Simulation summary

α-cristobalite SiO2(101) with 4.9 single silanols per nm², C atom (in a molecule with no bond to the surface; bonded to 2 H and 2 C; one of 2 alike) of intact adsorbed BuSH, coverage 0.61 per nm²
functional: PBEsol ΔSCF on r2SCAN+rVV10 geometries
remark: its lab check passed, but had no case like this
core-level C 1s binding energy (from the vacuum level of the adsorbate-free surface, calibrated to one measured line): 290.25 eV

clean Ru(0001), C atom (in C2H6FSi; bonded to 3 H and Si; one of 2 alike) of reacted SiMe3F (split into C2H6FSi (on Ru) and CH3 (on Ru)), coverage 0.99 per nm²
functional: PBEsol ΔSCF on r2SCAN+rVV10 geometries
remark: its lab check passed, but had no case like this; other products may be lower
core-level C 1s binding energy (from the Fermi level, calibrated to one measured line): 283.72 eV

Si(100)-p(2×2) (clean, buckled dimers), C atom (bonded to H, N and C, and to Si of the surface; one of 2 alike) of intact adsorbed pyrrole, coverage 0.85 per nm²
functional: HSE06 ΔSCF on r2SCAN+rVV10 geometries
core-level C 1s binding energy (from the vacuum level of the adsorbate-free surface, calibrated to one measured line): 289.85 eV

amorphous Al2O3 surface at a coverage of 7.2 OH per nm², C atom (bonded to 3 H and B; C-B 1.61 Å) of intact adsorbed BMe3, coverage 0.90 per nm²
functional: PBEsol ΔSCF on r2SCAN+rVV10 geometries
remark: its lab check passed, but had no case like this; one small patch, and a learned potential made the glass; the surface is metastable, as it has a lower form
core-level C 1s binding energy (from the vacuum level of the adsorbate-free surface, calibrated to one measured line): 288.16 eV

Mo(110) surface with a 1/2 ML (2×1) oxygen overlayer in threefold sites, C atom (bonded to 2 H and 2 C; 1.7 Å above the adsorbate-free surface's top heavy atom) of intact adsorbed 3-hexyne, coverage 0.89 per nm²
functional: RPBE ΔSCF on r2SCAN+rVV10 geometries
remark: its lab check passed, but had no case like this; a bond of the surface opens
core-level C 1s binding energy (from the Fermi level, calibrated to one measured line): 284.54 eV

amorphous HfO2 surface at a coverage of 6.7 OH per nm², C atom (in C11H24HfN3; bonded to 3 H and N; one of 6 alike) of reacted HfCp(NMe2)3 (split into C9H17HfN2 (on O) and C2H7N (with H from the slab, with no bond to the surface)), coverage 0.84 per nm²
functional: PBEsol ΔSCF on r2SCAN+rVV10 geometries
remark: its lab check passed, but had no case like this; one small patch, and a learned potential made the glass; other products may be lower
core-level C 1s binding energy (from the vacuum level of the adsorbate-free surface, calibrated to one measured line): 289.30 eV

Ir(111) slab with a p(2×2) array of O adatoms in threefold fcc positions (¼ monolayer), C atom (in C2H5; bonded to 2 H and C, and to Ir of the surface) of reacted GaEt3 (split into C2H5Ga (on Ir and O), C2H5 (on O) and C2H5 (on Ir)), coverage 0.98 per nm²
functional: PBEsol ΔSCF on r2SCAN+rVV10 geometries
remark: its lab check passed, but had no case like this; other products may be lower
core-level C 1s binding energy (from the Fermi level, calibrated to one measured line): 282.87 eV

amorphous InGaZnO4 surface at a coverage of 6.9 OH per nm², C atom (bonded to 2 H and C, and to Ga of the surface) of intact adsorbed C2H4, coverage 0.86 per nm²
functional: HSE06 ΔSCF on r2SCAN+rVV10 geometries
remark: its lab check passed, but had no case like this; one small patch, and a learned potential made the glass; the surface is metastable, as it has a lower form; a bond of the surface opens
core-level C 1s binding energy (from the vacuum level of the adsorbate-free surface, calibrated to one measured line): 288.70 eV